With HSE06+D3, we obtain for rocksalt sodium fluoride in Fm-3m a formation energy of -2.93 eV/atom. Experimentally, it has a formation enthalpy of -576.5 kJ/mol (rocksalt, 298 K).